Compound & Space group & System & Functional & Remark & Result \\
\hline
Zr2PdH2 & I4/mmm, #139 & r2SCAN structure & LAK + Boltzmann transport with a constant mean free path & the same calculation in r2SCAN missed its lab check & apparent carrier density 1/(e·abs(⟨R_H⟩)) at 295 K 9.87 ×10²² cm⁻³; ratio of Hall mobility to mean free path (in nm) at 295 K 0.686 cm2/V·s \\
AlB2-type TaB2 & P6/mmm, #191 & r2SCAN structure & PBEsol + Boltzmann transport with a constant mean free path & the same calculation in r2SCAN missed its lab check & apparent carrier density 1/(e·abs(⟨R_H⟩)) at 295 K 5.46 ×10²² cm⁻³; ratio of Hall mobility to mean free path (in nm) at 295 K 1.98 cm2/V·s \\
Hf3Ir5B2 & P4/mbm, #127 & r2SCAN structure & HSE06 + Boltzmann transport with a constant mean free path & the same calculation in r2SCAN missed its lab check; so anisotropic that a polycrystal's value can lie far from the mean; numerically unsure, as it hardly conducts in one direction & apparent carrier density 1/(e·abs(⟨R_H⟩)) at 295 K 0.137 ×10²² cm⁻³ \\
Sr3In11 & Immm, #71 & r2SCAN structure, axes a < b < c & PBEsol + Boltzmann transport with a constant mean free path & the same calculation in r2SCAN missed its lab check & apparent carrier density 1/(e·abs(⟨R_H⟩)) at 295 K 3.54 ×10²² cm⁻³; ratio of Hall mobility to mean free path (in nm) at 295 K 0.844 cm2/V·s \\